Simulation summary

[r2SCAN] Cu3Au-type Cu3Pd, Ta-on-Cu substitution, 1/24 substitution: a-axis lattice constant = 3.692 Å, average nearest-neighbor distance at the 12-coordinate dopant site = 2.643 Å, per-atom volume change ΔV/V0 = 1.618 %
[r2SCAN+D3(BJ)-ATM] trigonal SnZr4Se5Te5 [P3m1, No. 156], neutral antisite Sn on the Te sublattice (site 4 of 5), 45-atom cell, chemical potentials of the pure elements: energy of formation = 2.87 eV
[HSE06] tetragonal WSrO4(101) surface, 14.8 Å thin film: average nearest-neighbor distance ⟨dNN⟩ = 1.898 Å, geometric slab thickness excluding atomic radii = 13.67 Å, shortest interatomic distance = 1.752 Å
[PBEsol] rhombohedral Ni4CoFe2(11-20) surface [R3m, No. 160], 6.2 Å thin film: electron work function = 4.49 eV
[PBEsol] tetragonal Sr2Ca2SbBiO(100) surface [I4mm, No. 107], 7.1 Å thin film: specific surface energy = 0.96 J m-2
[PET-OMat-S (machine-learned potential)] monoclinic CuAuSr2 [P21/m, No. 11]: formation energy per atom = -0.44 eV per atom
[PBEsol] InSiTe3, free-standing 2D crystal: theoretical largest spacing between adjacent energy levels near the Fermi level = 0.861 eV, theoretical electronic gap between occupied and empty levels = 0.861 eV
[PBEsol] hexagonal Gd2O3(0001) surface [P-3m1, No. 164], 11.7 Å thin film: net spin moment = 2.80 μB per atom
[MS-PBEl] cubic Al16Pt7Ti6 [Fm-3m, No. 225]: average DOS within approximately ±0.4 eV of the Fermi level = 0.309 states/eV per atom
[rVV10] monoclinic SnH2F2 [P21, No. 4]: atomic volume = 14.9 Å3/atom
[r2SCAN+rVV10] zinc blende SiGe, Na-on-Si substitution, 1/27 substitution (remark: doubtful): total magnetic moment per cell = 1 μ_B
[PBEsol] hexagonal PtY3Mg3Si2 [P-62m, No. 189], neutral Si self-interstitial, 27-atom cell, chemical potentials of the pure elements: energy of formation = 2.00 eV
[PBEsol] orthorhombic InAl [Pmma, No. 51]: ρ_calc = 5.531 g/cc, average nearest-neighbor distance ⟨dNN⟩ = 3.019 Å, average distance d_avg from Al to the 12 nearest atoms = 3.102 Å, average distance d_avg from In to the 12 nearest atoms = 3.120 Å
[LDA] monoclinic GaInZn2MgO6 [Pm, No. 6]: hole effective mass mh* harmonically averaged over directions = 0.924 m_e, ΔH_mix relative to MgZn2In2O6 (R3m) and MgZn2Ga2O6 (R3m) = 1.428 meV atom⁻¹
[PBEsol] monoclinic Ga4N2PAs(010) surface [Cm, No. 8], 8.8 Å thin film: theoretical band gap = 0.34 eV
[PBEsol] Co2Ir3W, (110)-cut slab, approximately 8 Å thick, indexed in the ordered unit cell, with Ru on the outermost Co sites: average nearest-neighbor distance ⟨dNN⟩ = 2.534 Å, vertical distance between the top and bottom atoms = 6.551 Å, first-neighbor distance from a substitutional site to the film's host atoms = 2.474 Å
[r2SCAN+SOC] orthorhombic TaAgS3 [Cmcm, No. 63], Mg-on-Ag substitution, 1/6 substitution: average DOS within approximately ±0.4 eV of the Fermi level = 0.148 states/eV per atom
[r2SCAN+D3(BJ)] tetragonal Ga2AuAgSe4 [I-4, No. 82], Cd-on-Ag substitution, 1/5 substitution: substitution energy E_sub = 0.12 eV
[PBEsol] tetragonal AuNb8(101) surface [I4/mmm, No. 139], 12.7 Å thin film: specific surface energy = 2.61 J m-2
[r2SCAN] Mg3Au2Zn4 [C2/m], (010) surface, 4.3 Å film: specific surface energy = 0.97 J m-2
[SevenNet-l3i5 (machine-learned potential)] orthorhombic Cd2MgSSe2 [Imm2, No. 44], Sb-on-Se substitution, 1/10 substitution: substitution energy E_sub = 1.90 eV
[PBEsol] Sc4AuSe3 [P2/c]: formation energy per atom = -1.43 eV per atom
[GAM] Sb2AsS2, free-standing 2D crystal: E_vac − E_CBM = 3.37 eV
[LDA] cubic In3Pu [Pm-3m, No. 221], neutral missing Pu atom, 32-atom simulation cell: average DOS within approximately ±0.4 eV of the Fermi level = 1.545 states/eV per atom, degree of spin polarisation around EF = 1.43 %, total magnetic moment per cell = 4.859 μ_B, largest on-site spin moment = 5.201 μ_B
[r2SCAN] tetragonal TaFeBa2O6 [P4/mmm, No. 123], neutral Ba self-interstitial, 30-atom simulation cell (remark: not the ground state): displacement d_max of the most displaced host atom = 1.084 Å
[HSE06] Cs2Li3GaO4 [Ibam]: theoretical largest spacing between adjacent energy levels near the Fermi level = 5.508 eV, theoretical electronic gap between occupied and empty levels = 5.508 eV
[PBEsol] orthorhombic Ni3PtPdCo3 [Fmmm, No. 69]: formation energy per atom = 0.00 eV per atom
[LDA] tetragonal CuMg4O5(110) surface [I4/mmm, No. 139], 8.4 Å thin film: average DOS within approximately ±0.2 eV of the Fermi level = 0.245 states/eV per atom, degree of spin polarisation around EF = -33.26 %, largest on-site spin moment = 0.445 μ_B
[r2SCAN] tetragonal Ga2Cu5Au [I4/mmm, No. 139], neutral antisite Cu on the Ga sublattice, 32-atom simulation cell: average outward relaxation of the first-neighbor shell around the defect = -0.015 Å, displacement d_max of the most displaced host atom = 0.038 Å
[HSE12s] orthorhombic ReMo3Se8 [Imm2, No. 44]: average DOS within approximately ±0.4 eV of the Fermi level = 0.190 states/eV per atom
[r2SCAN] triclinic SnFrTe3 [P-1, No. 2]: conduction-band effective mass = 0.74 m_e
[PBEsol] cubic CoCrTi2 [Fm-3m, No. 225], Mn-on-Ti substitution, 1/16 substitution: substitution energy E_sub = 0.27 eV